* ordered GaTe₀.₅Se₀.₅ [Pnma]: r2SCAN+rVV10 (remark: doubtful: it includes the strain energy of another functional's geometry) formation energy -0.52 eV/atom
* HfTa₄Nb₅ [P4/mmm]: r2SCAN+SOC (remark: doubtful: it includes the strain energy of another functional's geometry) formation energy 0.03 eV/atom
* Ir₂₁AlCd₂ [Immm]: HSE06 (remark: doubtful: it includes the strain energy of another functional's geometry) formation energy -0.03 eV/atom
* Cd₂Si₂AsP₃ [C2]: PBEsol formation energy -0.18 eV/atom
* Ti3Zn3N [Fd-3m]: vdW-DF-cx (remark: doubtful: it includes the strain energy of another functional's geometry) formation energy -0.88 eV/atom
* Fe3CoPt2Ni6 [Pm]: MACE-MPA-0 (machine-learned potential) formation energy -0.10 eV/atom
* Ag₅AuSn₂ [Amm2]: PBEsol formation energy 0.00 eV/atom
* Pt₅Cu₃ [R3̄m]: BEEF-vdW formation energy -0.14 eV/atom
* BaMgAsH [P3m1]: SevenNet-0 (machine-learned potential) formation energy -0.86 eV/atom
* PdCrO₄ [I4₁md]: r2SCAN formation energy -1.30 eV/atom
* TlSbO₄ [Cmmm]: r2SCAN formation energy -1.25 eV/atom
* Zr₆ON₃ [R3]: MACE-MPA-0 (machine-learned potential) formation energy -1.62 eV/atom
* cesium lead iodide dibromide [Cmc2₁]: rSCAN (remark: doubtful: it includes the strain energy of another functional's geometry) formation energy -1.48 eV/atom
* CaLa [P4/nmm]: MACE-MPA-0 (machine-learned potential) formation energy 0.02 eV/atom
* MgHgSi₂P₄ [I4̄]: HSE06 formation energy -0.32 eV/atom
* YScSe₂O₆F₂ [Pm]: SevenNet-0 (machine-learned potential) formation energy -2.36 eV/atom
* IrBiSe [P2₁3]: BLYP (remark: doubtful: it includes the strain energy of another functional's geometry) formation energy -0.02 eV/atom
* BaIr [Pnma]: r2SCAN (remark: doubtful) formation energy -0.31 eV/atom
* Bi₂Sb₃GaTe₉ [Cm]: MACE-MPA-0 (machine-learned potential) (remark: doubtful: it includes the strain energy of another functional's geometry) formation energy -0.20 eV/atom
* Nb₄Mo₈IrRh₃ [Cm]: HSE06 (remark: doubtful: it includes the strain energy of another functional's geometry) formation energy -0.14 eV/atom
* Sr₄Po₃S [Pm3̄m]: HSE06 formation energy -1.77 eV/atom
* Fe₃RuP₄ [C2]: PET-OMat-S (machine-learned potential) formation energy -0.33 eV/atom
* Ag₂PbBr₄ [C2/m]: MS2 (remark: doubtful: it includes the strain energy of another functional's geometry) formation energy -0.58 eV/atom
* HfZrIr₂W₂ [Imm2]: r2SCAN+D3(BJ) formation energy -0.50 eV/atom